Computed values

Calculations on cubic BP(110) with a cubic Y2O3(110) overlayer with r²SCAN+rVV10 with HSE06 band edges yield a valence band offset ΔEv (positive if lower in BP) of -2.58 eV and a conduction band offset ΔEc (positive if lower in BP) of 1.15 eV. With r²SCAN+rVV10 with HSE06 band edges, we obtain for cubic Ge(110) with an orthorhombic Ca2SiO4(100) overlayer a valence band offset ΔEv (positive if lower in Ge) of -3.25 eV and a conduction band offset ΔEc (positive if lower in Ge) of 2.01 eV. With r²SCAN+rVV10 with HSE06 band edges, we obtain for hexagonal SrCuAs(0001) with a trigonal SnSe2(0001) overlayer a valence band offset ΔEv (positive if lower in SrCuAs) of -1.24 eV and a conduction band offset ΔEc (positive if lower in SrCuAs) of -0.495 eV. Calculations on cubic ZnS(100) with a trigonal Mg3Sb2(0001) overlayer with r²SCAN+rVV10 with HSE06 band edges yield a valence band offset ΔEv (positive if lower in ZnS) of 2.16 eV and a conduction band offset ΔEc (positive if lower in ZnS) of -0.722 eV. Calculations on rhombohedral Ba3W2O9(11-23) with a cubic ZnS(110) overlayer with r²SCAN+rVV10 with HSE06 band edges yield a valence band offset ΔEv (positive if lower in Ba3W2O9) of 2.19 eV and a conduction band offset ΔEc (positive if lower in Ba3W2O9) of 0.670 eV. With r²SCAN+rVV10 with HSE06 band edges, we obtain for orthorhombic LaGaO3(100) with an orthorhombic LaRhO3(100) overlayer a valence band offset ΔEv (positive if lower in LaGaO3) of 1.56 eV and a conduction band offset ΔEc (positive if lower in LaGaO3) of -1.79 eV. Calculations on trigonal SiO2(01-11) with an orthorhombic Ba2ZnBi2(010) overlayer with r²SCAN+rVV10 with HSE06 band edges yield a valence band offset ΔEv (positive if lower in SiO2) of 4.53 eV and a conduction band offset ΔEc (positive if lower in SiO2) of -3.30 eV. Calculations on F-43m AlAs(110) on Fm-3m NaBr(100) with r²SCAN+rVV10 with HSE06 band edges yield a valence band offset ΔEv (positive if lower in NaBr) of 1.94 eV and a conduction band offset ΔEc (positive if lower in NaBr) of -1.42 eV. With r²SCAN+rVV10 with HSE06 band edges, we obtain for NaCl-type NdN(100) with a monoclinic Cs2PaF7(001) overlayer (remark: 4f levels left out) a valence band offset ΔEv (positive if lower in NdN) of -5.36 eV and a conduction band offset ΔEc (positive if lower in NdN) of -0.00368 eV. Calculations on cubic GeTe(110) with a cubic TiPtGe(110) overlayer with r²SCAN+rVV10 with HSE06 band edges yield a valence band offset ΔEv (positive if lower in GeTe) of -0.561 eV and a conduction band offset ΔEc (positive if lower in GeTe) of 0.662 eV. Calculations on monoclinic HfZrO4(001) [ferroelectric hafnia (100)] with a monoclinic ScNbO4(010) overlayer with r²SCAN+rVV10 with HSE06 band edges yield a valence band offset ΔEv (positive if lower in HfZrO4) of 0.0834 eV and a conduction band offset ΔEc (positive if lower in HfZrO4) of -0.500 eV. With r²SCAN+rVV10 with HSE06 band edges, we obtain for I41/a SrZnF4(001) on P63mc ZnO(11-20) a valence band offset ΔEv (positive if lower in ZnO) of -2.51 eV and a conduction band offset ΔEc (positive if lower in ZnO) of 2.63 eV. With r²SCAN+rVV10 with HSE06 band edges, we obtain for rhombohedral Al2O3(0001) with a hexagonal CaIn2P2(0001) overlayer a valence band offset ΔEv (positive if lower in Al2O3) of 2.87 eV and a conduction band offset ΔEc (positive if lower in Al2O3) of -4.19 eV. Calculations on trirutile-type MgTa2O6(100) with a half-Heusler YPtSb(100) overlayer with r²SCAN+rVV10 with HSE06 band edges yield a valence band offset ΔEv (positive if lower in MgTa2O6) of 4.22 eV and a conduction band offset ΔEc (positive if lower in MgTa2O6) of 0.422 eV. Calculations on P-3m1 Cs2PtC2(10-10) on Cm B4C(010) with r²SCAN+rVV10 with HSE06 band edges yield a valence band offset ΔEv (positive if lower in B4C) of 1.55 eV and a conduction band offset ΔEc (positive if lower in B4C) of -0.717 eV. Calculations on cubic Cs2SnCl6(110) with a tetragonal AgInSe2(110) overlayer with r²SCAN+rVV10 with HSE06 band edges yield a valence band offset ΔEv (positive if lower in Cs2SnCl6) of 2.95 eV and a conduction band offset ΔEc (positive if lower in Cs2SnCl6) of -0.0915 eV. With r²SCAN+rVV10 with HSE06 band edges, we obtain for F-43m ZnSe(110) on Ima2 Sr2In2O5(100) a valence band offset ΔEv (positive if lower in Sr2In2O5) of 0.530 eV and a conduction band offset ΔEc (positive if lower in Sr2In2O5) of 0.573 eV. Calculations on Fm-3m Na2O(111) on I41/amd TiO2(101) with r²SCAN+rVV10 with HSE06 band edges yield a valence band offset ΔEv (positive if lower in TiO2) of 2.21 eV and a conduction band offset ΔEc (positive if lower in TiO2) of 2.21 eV. With r²SCAN+rVV10 with HSE06 band edges, we obtain for F-43m ZnSe(100) on P63/mmc WSe2(0001), fit 2 a valence band offset ΔEv (positive if lower in WSe2) of -0.215 eV and a conduction band offset ΔEc (positive if lower in WSe2) of 0.711 eV. With r²SCAN+rVV10 with HSE06 band edges, we obtain for triclinic CaGe2O5(10-1) with a monoclinic ZrO2(110) overlayer a valence band offset ΔEv (positive if lower in CaGe2O5) of -0.557 eV and a conduction band offset ΔEc (positive if lower in CaGe2O5) of -0.0249 eV. Calculations on B1 LiF(100) with an orthorhombic CaZrO3(010) overlayer with r²SCAN+rVV10 with HSE06 band edges yield a valence band offset ΔEv (positive if lower in LiF) of 3.07 eV and a conduction band offset ΔEc (positive if lower in LiF) of -3.15 eV. With r²SCAN+rVV10 with HSE06 band edges, we obtain for cubic CaO(100) with a monoclinic Ag2SiS3(001) overlayer a valence band offset ΔEv (positive if lower in CaO) of 0.120 eV and a conduction band offset ΔEc (positive if lower in CaO) of -2.68 eV. Calculations on monoclinic La2SiO5(100) with a rhombohedral AlF3(11-20) overlayer with r²SCAN+rVV10 with HSE06 band edges yield a valence band offset ΔEv (positive if lower in La2SiO5) of -4.82 eV and a conduction band offset ΔEc (positive if lower in La2SiO5) of -0.319 eV. With r²SCAN+rVV10 with HSE06 band edges, we obtain for monoclinic HgCdO2(100) with a tetragonal MnF2(110) overlayer a valence band offset ΔEv (positive if lower in HgCdO2) of -0.833 eV and a conduction band offset ΔEc (positive if lower in HgCdO2) of 2.13 eV.